Computed values

A neutral arsenic vacancy (V(As)) (site 1 of 7) in Ga4In3As7 in Cm (relative to the pure elements, supercell of 42 atoms) was studied in DFT (PBE), where its ΔEf equals 1.91 eV.